First-principles data

Compound	Case	Theory	Highest occupied level relative to vacuum on the atom side [eV]	E_LUMO vs. vacuum level on the side with the atom [eV]
single Sb atom on freestanding 1T-PtS2 monolayer with one S vacancy in the top S layer	adatom arriving from the upper side, at its relaxed position, 47-atom periodic layer	HSE06+rVV10 on r2SCAN+rVV10 geometries	-6.36	-5.78
one In atom on a substrate-free 1H-WSe2 single layer with an isolated Se vacancy in the upper atomic plane of Se	adatom arriving from the upper side, at its relaxed position, 80-atom periodic layer	r2SCAN+rVV10	-4.69	-4.11
isolated Cu atom on defective free-standing ML GaS (one V_S, upper face)	adatom arriving from the upper side, at its relaxed position, 63-atom periodic layer	r2SCAN+rVV10	-4.89	-4.25
lone Al atom on a substrate-free h-BN monolayer having a single vacancy at an N site	adatom arriving from the upper side, at its relaxed position, 71-atom periodic layer	HSE06+rVV10 on r2SCAN+rVV10 geometries	-4.72	-2.40
lone Pd atom on a substrate-free pristine GaS single layer	initial adsorption site, periodic layer of 64 atoms per supercell	HSE06+rVV10 on r2SCAN+rVV10 geometries	-6.17	-3.51
one Cs atom on free-standing monolayer 1H-WSe2 with two Se vacancies, one in each face and as close as they can be	where it lands, in a periodic sheet of 79 atoms	r2SCAN+rVV10	-3.80	-3.37
one In atom on free-standing monolayer 1T-SnS2 with two S vacancies, one in each face and as close as they can be	where it lands, in a periodic sheet of 46 atoms	HSE06+rVV10 on r2SCAN+rVV10 geometries	-5.52	-4.77
one magnesium atom on free-standing monolayer 1H-WSe2 with one tungsten vacancy	adatom arriving from the upper side, at its relaxed position, 80-atom periodic layer	r2SCAN+rVV10	-5.14	-4.89
one Sb atom on free-standing monolayer 1H-MoS2 with O in place of one S of the upper face	where it lands from above, in a periodic sheet of 81 atoms	HSE06+rVV10 on r2SCAN+rVV10 geometries	-5.66	-4.32
one Mo atom on defect-free freestanding single-layer 1H-MoSe2	initial adsorption site, periodic layer of 81 atoms per supercell	HSE06+rVV10 on r2SCAN+rVV10 geometries	-4.31	-3.76
one titanium atom on an unsupported 1H-MoTe2 monolayer with a pair of tellurium vacancies stacked directly above one another in the two faces	initial adsorption site, periodic layer of 61 atoms per supercell	r2SCAN+rVV10	-4.76	-3.88
free-standing h-BN monolayer with one B vacancy and one Ru adatom, at 2% biaxial tensile strain	initial adsorption site, periodic layer of 71 atoms per supercell	HSE06+rVV10 on r2SCAN+rVV10 geometries	-5.29	-3.09
single V atom on freestanding pristine monolayer 1T-PtSe2	initial adsorption site, periodic layer of 48 atoms per supercell	r2SCAN+rVV10	-4.88	-4.30
isolated Ag atom on defective free-standing ML GaS (one V_S, upper face)	adatom arriving from the upper side, at its relaxed position, 63-atom periodic layer	r2SCAN+rVV10	-4.48	-3.94
one Au atom on a substrate-free 1H-MoS2 single layer with an isolated S vacancy in the upper atomic plane of S	adatom arriving from the upper side, at its relaxed position, 80-atom periodic layer	r2SCAN+rVV10	-4.99	-4.69
single K atom on S-deficient freestanding monolayer 1T-HfS2, with a closest pair of S atoms removed from the top and bottom surfaces	initial adsorption site, periodic layer of 46 atoms per supercell	r2SCAN+rVV10	-4.04	-3.92